Within B2GP-PLYP-D3(BJ)//ωB97X-D3(BJ), the gas-phase ion-pair formation e⁻ + HiPr-fmd → CH3CHNCHNHCH(CH3)2⁺ + CH3⁻ + e⁻ (parent molecule: N,N'-diisopropylformamidine) (remark: not checked against measurements) is found to have a thermodynamic threshold energy at 0 K of 8.69 eV.
Within RPBE//rev-vdW-DF2, AlHF₂ on the Al/Rh-terminated (110) surface of RhAl (remark: the same calculation in rev-vdW-DF2 missed its lab check) is found to have a ΔE_ads (negative for stable adsorption) of -2.04 eV and a formation energy, ΔE_form, using solid Al, HF gas and H₂ gas as references of -4.12 eV.